Computed values

At the HSE06 hybrid DFT level, the Fe(Au)[0] defect in tetragonal Hf5Fe2Au intermetallic (#140) (32-atom cell, from the pure elements) (remark: doubtful: it includes the strain energy of another functional's geometry) shows a formation enthalpy of 3.2 eV.
According to MACE-MPA-0 (machine-learned potential), the P(i)[0] defect in triclinic AlAs3In5P3 (#1) (24-atom cell, from the pure elements) has a formation enthalpy of 1.8 eV.
According to r2SCAN+SOC, the V(Te)[0] defect (next to 1 Cd and 5 Sn) in tetragonal cadmium tin telluride (CdSn4Te5) (#139) (50-atom cell, from the pure elements) (remark: doubtful: it includes the strain energy of another functional's geometry) has a formation enthalpy of 2.2 eV.
According to vdW-DF, the Vac(Ir)[0] defect in monoclinic vanadium iridium oxide (VIrO5) (#15) (28-atom cell, from the pure elements) (remark: doubtful: it includes the strain energy of another functional's geometry) has a formation enthalpy of 5.1 eV.
At the rVV10 level, the Hf(Se)[0] defect (site 3 of 5) in trigonal hafnium tantalum selenide (Hf4TaSe10) (#164) (45-atom cell, from the pure elements) shows a formation enthalpy of 3.9 eV.
At the MACE-MPA-0 (machine-learned potential) level, a neutral Ga-on-La antisite in LaSc2Ga2 (I4/mmm) (25-atom cell, from the pure elements) shows a formation enthalpy of 2.3 eV.
At the SOGGA11 level, the V(Sn)[0] defect (next to 6 Ni) in hexagonal Ni3InSn5 intermetallic (#191) (27-atom cell, from the pure elements) (remark: doubtful: it includes the strain energy of another functional's geometry) shows a formation enthalpy of 2.5 eV.
According to vdW-DF2, the O(i)[0] defect in trigonal As5Ga6Sb (#156) (36-atom cell, from the pure elements) (remark: doubtful: it includes the strain energy of another functional's geometry) has a formation enthalpy of -1.0 eV.